Simulation summary

With PBEsol, we obtain for tetragonal Al4As3Sb (P-4m2) a hole mass (harmonic mean over directions) of 0.221 m_e, a shear modulus (Hill average) of 36.09 GPa, a Young's modulus (Hill average) of 91.73 GPa, an elastic constant C11 of 122.4 GPa and an elastic constant C12 of 28.00 GPa.

Calculations on trigonal Cu2IrMg6 (P-3m1) with LAK yield a volume of 17 Å³/atom.

Calculations on stannite-type Cu2GeTe4Zn (+1.5% uniaxial strain along [100]) with SG4 yield a volume of 27 Å³/atom.

Calculations on cubic IrNiScY (F-43m) with PBEsol yield a calculated band gap of 0.0 eV.

With rev-vdW-DF2, we obtain for tetragonal Cu2HgPbTe4 (I-42m) a formation energy of -0.1 eV/atom.

Calculations on orthorhombic AlGa3P2Sb2 (Cmm2) (+4.5% uniaxial strain along [001], other dimensions held) with GW (G0W0 from HSE06) yield a calculated smallest direct gap of 0.923 eV.

Calculations on orthorhombic I3RbZn (Cmc21) with r²SCAN yield a mean electron effective mass of 0.36 m_e.

With PBEsol, we obtain for tetragonal MgScSi2 (P4/mmm) (on the lattice of MgScGe2) a density of states within about 0.2 eV of the Fermi level of 0.499 states/eV per atom, a Drude plasma energy (mean over directions) of 6.644 eV, a Drude plasma energy (in the basal plane) of 7.095 eV, a Drude plasma energy (along c) of 5.633 eV, a resistivity times mean free path, ρλ (mean over directions) of 8.999 10⁻¹⁶ Ω m² and a resistivity times mean free path, ρλ (in the basal plane) of 8.141 10⁻¹⁶ Ω m².